Computed values

Formula & Space group & Functional & Remark & net magnetic moment μ [μ_B/atom] \\
\hline
tetragonal Cr$_3$Al$_{24}$Ca$_{16}$SbO$_{64}$ & I$\bar{4}$ & r2SCAN & - & 0.01 \\
triclinic KMg$_4$P$_3$O$_{12}$ & P$\bar{1}$ & r2SCAN & - & 0.00 \\
orthorhombic Pt$_5$SrSi$_2$ & Immm & r2SCAN & - & 0.00 \\
BaGeO3 & P212121 & r²SCAN+rVV10 & - & 0.00 \\
alacranite (As8S9) & P2/c & r²SCAN+rVV10 & - & 0.00 \\
BaAg3Te3 & Immm & r²SCAN+rVV10 & - & 0.00 \\
Cs24Pr7AlO24 & Cm, monoclinic & PBEsol & 4f moments left out & 0.00 \\
monoclinic Cs$_3$S$_2$H & P2$_1$/c & r²SCAN+rVV10 & - & 0.00 \\